DFT results

According to LDA, a neutral Mn vacancy (VMn) in MnO (manganese monoxide) (R-3m) (28-atom cell) has a net spin moment of the cell of 3 μB and a largest spin moment on one atom of 4.618 μB. According to PBEsol, Co-site Fe (FeCo) in BiCoZr (F-43m) (6.25% Fe) (remark: doubtful) has a net spin moment of the cell of 0.002 μB and a largest spin moment on one atom of 0.000 μB. At the HSE06 level, Ga substituting for Zn in HgZnTe2 (P3m1) (11.1% Ga) shows a net spin moment of the cell of 0.999 μB and a largest spin moment on one atom of 0.101 μB. At the HSE06 level, a neutral W vacancy (next to 6 S) in WSSe (P-6m2) (24-atom cell) (remark: doubtful) shows a net spin moment of the cell of 0.000 μB. At the PBEsol level, a neutral P vacancy (VP) in chalcopyrite-type ZGP (32-atom cell) (remark: doubtful: the moment doesn't fit the electron count, so bands are partly filled on this k-mesh) shows a net spin moment of the cell of 0.560 μB and a largest spin moment on one atom of 0.039 μB. According to HSE06, a neutral Sb vacancy (VSb) in AlIn₃P₃Sb (R3m) (32-atom cell) (remark: doubtful) has a net spin moment of the cell of 0.500 μB and a largest spin moment on one atom of 0.078 μB. At the PBE level, a neutral O vacancy (site 8 of 8) in Hf2ZrTiO8 (Pmm2) (24-atom cell) (remark: doubtful) shows a net spin moment of the cell of 0.123 μB and a largest spin moment on one atom of 0.014 μB. According to PBE, a neutral Si vacancy (VSi) (4-fold site) in GeN₈Si₅ (R-3m) (28-atom cell) has a net spin moment of the cell of 0.000 μB. According to PBEsol, a neutral Ti vacancy (VTi) in manganese(II) titanate-I (40-atom cell) has a net spin moment of the cell of 1.999 μB and a largest spin moment on one atom of 4.237 μB. According to PW91, a neutral Sc vacancy (VSc) (site 1 of 3) in BiO₆Sc₃ (R3) (40-atom cell) has a net spin moment of the cell of 0.952 μB and a largest spin moment on one atom of 0.072 μB. According to PBEsol, a neutral O vacancy (site 5 of 8) in ZrTi3O8 (Cm) (36-atom cell) (remark: doubtful: the moment doesn't fit the electron count, so bands are partly filled on this k-mesh) has a net spin moment of the cell of 0.666 μB and a largest spin moment on one atom of 0.159 μB. At the PW91 level, Fe substituting for Ga in chalcopyrite InGaP2 (I-42d) (1 in 8) (remark: doubtful: the moment doesn't fit the electron count, so bands are partly filled on this k-mesh) shows a net spin moment of the cell of 3.592 μB and a largest spin moment on one atom of 2.564 μB. According to mBJ, the neutral Cu interstitial (Cuᵢ) in schafarzikite-type NiO₄Sb₂ (28-atom cell) (remark: not the ground state; doubtful: the moment doesn't fit the electron count, so bands are partly filled on this k-mesh) has a net spin moment of the cell of 8.333 μB and a largest spin moment on one atom of 1.774 μB. According to r2SCAN, a neutral Sn vacancy (VSn) (site 3 of 3) in Hf₂N₈Sn₃Zr (P1) (28-atom cell) has a net spin moment of the cell of 4 μB and a largest spin moment on one atom of 0.617 μB. According to PBE, Ba-site K (KBa) in BaF₄Sr (R-3m) (1 in 4) (remark: doubtful) has a net spin moment of the cell of 1 μB. According to PBEsol, a neutral Ta vacancy (VTa) in NbO₅Ta (Pm) (28-atom cell) (remark: doubtful: the moment doesn't fit the electron count, so bands are partly filled on this k-mesh) has a net spin moment of the cell of 4.561 μB and a largest spin moment on one atom of 0.891 μB. At the PBE level, W-site Sb (SbW) in MoS₂Se₂W (P-6m2) (1 in 4) (remark: doubtful) shows a net spin moment of the cell of 0.000 μB and a largest spin moment on one atom of 0.000 μB. At the PBE+D3(BJ) level, Se-site P (PSe) in SSeSn (P2/m) (1 in 8) (remark: doubtful: the moment doesn't fit the electron count, so bands are partly filled on this k-mesh) shows a net spin moment of the cell of 0.541 μB and a largest spin moment on one atom of 0.127 μB. At the r2SCAN level, a neutral As vacancy (VAs) in Al₄AsP₃ (R3m) (32-atom cell) (remark: doubtful) shows a net spin moment of the cell of 0.930 μB. According to PBE, Si-site Al (AlSi) in willemite-II silicon nitride (I-43d) (8.33% Al) has a net spin moment of the cell of 1 μB and a largest spin moment on one atom of 0.034 μB. At the PBE+D3(BJ) level, a neutral As vacancy (site 4 of 6) in GaB5As6 (Cm) (36-atom cell) shows a net spin moment of the cell of 1 μB and a largest spin moment on one atom of 0.722 μB. According to LDA+U, a neutral S vacancy (VS) (next to 3 Cr and 1 Cu) in AlCr₄CuS₈ (F-43m) (28-atom cell) has a net spin moment of the cell of 26 μB and a largest spin moment on one atom of 3.508 μB. At the PBE+D3(BJ) level, a neutral N vacancy (VN) (next to 2 Ge and 1 Si) in Ge₃N₈Si₃ (R3) (28-atom cell) shows a net spin moment of the cell of 1 μB and a largest spin moment on one atom of 0.070 μB. According to PBEsol, a neutral Zn vacancy (VZn) (4-fold site) in O₈Sn₃Zn₂ (P6₃mc) (26-atom cell) has a net spin moment of the cell of 2 μB and a largest spin moment on one atom of 0.360 μB.